We ran DFT (r2SCAN) on interstitial B in diamond cubic Si [Fd-3m] (charge +1) (remark: such values missed their lab check; one k-point can split like atoms by about 0.3 eV; the frozen core may make Si's shifts 10 to 20% too large) and found that its initial-state Si 2p binding-energy shift from the perfect crystal (one atom 1.0 Å from the defect's centre) is 1.40 eV, its initial-state Si 2p binding-energy shift from the perfect crystal (mean over 3 atoms 2.2 Å from the defect's centre) is 0.91 eV, its initial-state Si 2p binding-energy shift from the perfect crystal (one atom 3.1 Å from the defect's centre, the lower in value of 2 sorts there) is 0.53 eV, its initial-state Si 2p binding-energy shift from the perfect crystal (mean over 3 atoms 3.1 Å from the defect's centre, the higher in value of 2 sorts there) is 0.70 eV, its initial-state Si 2p binding-energy shift from the perfect crystal (mean over 3 atoms 3.7 Å from the defect's centre) is 0.46 eV and its initial-state Si 2p binding-energy shift from the perfect crystal (one atom 4.0 Å from the defect's centre) is 0.35 eV.